DFT results

| compound | space group | functional | remark | total energy with respect to the P42/mnm-ordered phase [meV atom⁻¹] |
|---|---|---|---|---|
| MgAs₂O₆ | Cmmm, No. 65 | DFT-PBE | doubtful: it includes the strain energy of another functional's geometry | 26.46 |
| Li2MnF6 | Cmmm | PET-OMat-S (machine-learned potential) | - | 97.04 |
| MgSb₂O₆ (magnesium antimonate) | Cmmm, No. 65 | DFT-PBE | - | 65.08 |